First-principles data

formula; symmetry; system; functional; remark; result
Cs₂SnCl₄Br₂; #139; -; LDA; -; lowest ω_opt(Γ) (< 0 if imaginary) 45.32 1/cm
Sr₂MgAlIn₂; #8; under uniaxial strain of +2.25% in the [010] direction, other dimensions fixed; HSEsol+SOC; -; "average DOS within approximately ±0.2 eV of the Fermi level 0.347 states/eV per atom; E(ε) − E(0) 3.751 meV atom⁻¹; uniaxial normal stress (compression negative) 1.714 GPa"
trigonal silver dicyanamide (AgC₂N₃); -; under uniaxial strain of +3% in the [11̄00] direction, other dimensions fixed; PBEsol+D3(BJ); -; calculated energy band gap 3.27 eV
half-Heusler MgPtSb; -; under biaxial strain of -0.5% in the (110) plane; PBEsol; without LO-TO splitting; maximum zone-center phonon frequency (no LO-TO splitting) 245 1/cm
TaAu₅; #12; at a pressure of 9 GPa; LDA; -; average DOS within approximately ±0.2 eV of the Fermi level 0.430 states/eV per atom
Cr3Si-type Nb₃Rh; -; -; LDA; -; formation enthalpy -0.28 eV/atom
MgV₂S₄; #12; cell parameters taken from MgV₂Se₄; rev-vdW-DF2; -; "average DOS within approximately ±0.2 eV of the Fermi level 0.411 states/eV per atom; spin polarisation in the vicinity of the Fermi level 60.31 %; maximum spin magnetic moment on a single atom 1.820 μ_B"
Be₂ScWS₃O₃; #1; -; vdW-DF-cx; doubtful: a missing or small moment may come from starting with too little spin, or none; average DOS within approximately ±0.2 eV of the Fermi level 0.479 states/eV per atom
MnFeCoSn; #47; -; HSE06; doubtful: it relaxed to a cell whose proportions differ from the given one's by over 8%; K0 96 GPa
Ta₅Fe; #123; under biaxial strain of +1.2% in the (100) plane; r²SCAN; -; calculated energy band gap 0.00 eV
ScNbS₄; #13; -; MACE-MPA-0+D3(BJ) (machine-learned potential); -; formation enthalpy -1.27 eV/atom
Y₃Sc₂In₂N₇; #139; -; v2-sregTM; -; effective mass of electrons 0.23 m_e
Ti₄Si₃Pt; #65; -; PET-MAD-S 1.6 (machine-learned potential); without LO-TO splitting; maximum zone-center phonon frequency (no LO-TO splitting) 370 1/cm
WMoSiGe₃; #8; -; PET-OMAD-S (machine-learned potential); -; "polycrystalline shear modulus in the Voigt-Reuss-Hill approximation 138.9 GPa; isotropic Young's modulus in the Voigt–Reuss–Hill (VRH) scheme 333.3 GPa; VRH Poisson's ratio 0.200; speed of sound (longitudinal, polycrystalline) 6.068 km s⁻¹; transverse sound velocity vt of the polycrystalline aggregate 3.716 km s⁻¹; θD from elastic constants 501.3 K"
LuMgTi₄Co₆; #139; -; r²SCAN; doubtful; formation enthalpy -0.34 eV/atom
Ir2Au; Fd-3m; -; AM05; -; mean atomic volume 16.0 Å³ per atom